PET-OMAD-S+D3(BJ) (machine-learned potential) predicts that ordered CaZr0.5Ti0.5O3 (space group Amm2, #38) has a mean atomic volume of 12.6 Å3/atom.
PET-OMAD-S (machine-learned potential) predicts that CdZn3Se4 (space group P3m1) has a mean atomic volume of 23.8 Å3/atom.